## orthorhombic Hf2NbC3 (Pnma)
r2SCAN results
maximum ρλ over the transport axes: 19.6 ×10⁻¹⁶ Ω m²

## monoclinic MgV4Sb2(PO4)6 (C2)
r2SCAN+U results
zz component of the Mg electric-field-gradient tensor in its principal axis system: -1.56 ×10²¹ V/m²
magnesium electric field gradient (EFG) asymmetry parameter: 0.62
Mg quadrupolar coupling constant CQ (absolute value): 7.50 MHz
highest zero-field quadrupole resonance frequency of the Mg nuclei: 2.11 MHz
zz component of the Sb electric-field-gradient tensor in its principal axis system: -13.4 ×10²¹ V/m²
antimony electric field gradient (EFG) asymmetry parameter: 0.10

## orthorhombic LaIr2Si4 (Pnma)
r2SCAN results
La 5d electron count per atom (filled states): 2.6
occupied La 5d band center relative to the Fermi level: -3.71 eV
La 4f electron count per atom (filled states): 0.3
occupied La 4f band center relative to the Fermi level: -2.32 eV
Ir 5d electron count per atom (filled states): 8.0
occupied Ir 5d band center relative to the Fermi level: -3.65 eV

## tetragonal Y5Ir4Zn (P4/mmm)
r2SCAN results
400–700 nm absorption cross section per volume of a sphere in water in the small-particle limit: 24 μm²/μm³
700–1350 nm absorption cross section per volume of a sphere in water in the small-particle limit: 4.1 μm²/μm³

## monoclinic SrBiCoRuO6 (Pc)
r2SCAN+U results
Bi 6s electron count per atom (filled states): 1.8
centre of gravity of the occupied Bi 6s states with respect to the top of the valence band: -8.97 eV
Bi 6p electron count per atom (filled states): 1.3
centre of gravity of the occupied Bi 6p states with respect to the top of the valence band: -4.05 eV
Co 3d electron count per atom (filled states): 7.1
centre of gravity of the occupied Co 3d states with respect to the top of the valence band: -3.06 eV

## Nd2V2O4(SeO3)4·H2O (C2/c)
HSE06 results
remark: 4f levels left out
calculated smallest direct band-gap energy Eg,dir: 3.40 eV

## orthorhombic La3Zn2Si3 (Cmcm)
r2SCAN results
Si 3p electron count per atom (filled states): 3.2
occupied Si 3p band center relative to the Fermi level: -2.49 eV

## Y6As2TeS3 (C2/m)
HSE06 results
calculated Eg^SOC: 0.00 eV